Calculated properties

BeTe (space group F-43m), (110) surface; the study of adsorption in HSE06 (starting from r2SCAN's structures); adsorption energy of CO by HSE06: -0.71 eV
Zr3NaO2N2(0001) surface (space group R-3m); the study of adsorption in HSE06 (starting from r2SCAN's structures); adsorption energy of CO by HSE06: -0.27 eV
AlZnSbTe(11-20) surface (space group R3m), slab: large; the study of adsorption in HSE06 (starting from r2SCAN's structures); adsorption energy of CO by HSE06: -0.49 eV
Pd2GaAlGe4Ir4Te6 (space group P21), (100) surface, slab: large; the study of adsorption in HSE06 (starting from r2SCAN+rVV10's structures); adsorption energy of CO by HSE06: -0.42 eV
Zr6ON5(1 3 1) surface (space group C2/m); the study of adsorption in HSE06 (starting from r2SCAN's structures); adsorption energy of CO by HSE06: -1.12 eV
HfMg2S4(0 1 0) surface (space group Cmmm), slab: large; the study of adsorption in HSE06 (starting from r2SCAN+rVV10's structures); adsorption energy of CO by HSE06: -0.50 eV
ZnTe (space group P42/mnm), (001) surface, slab: large; the study of adsorption in HSE06 (starting from r2SCAN+rVV10's structures); adsorption energy of CO by HSE06: -0.23 eV
SnPtHf(1 0 0) surface (space group F-43m), slab: large; the study of adsorption in HSE06 (starting from r2SCAN+rVV10's structures); adsorption energy of CO by HSE06: -1.52 eV
CdAg2SiSe2S2(1 0 0) surface (space group C2); the study of adsorption in HSE06 (starting from r2SCAN's structures); adsorption energy of CO by HSE06: -0.17 eV
W9Se6S11(0 0 1) surface (space group C2/m), slab: large; the study of adsorption in HSE06 (starting from r2SCAN+rVV10's structures); adsorption energy of CO by HSE06: -0.60 eV
Fe3B2O6(0 1 1) surface (space group Pnnm), slab: large; the study of adsorption in HSE06 (starting from r2SCAN's structures); adsorption energy of CO by HSE06: -0.35 eV
ScHf8Sn3B12 (space group P-3m1), (0001) surface; the study of adsorption in HSE06 (starting from r2SCAN's structures); adsorption energy of CO by HSE06: -0.73 eV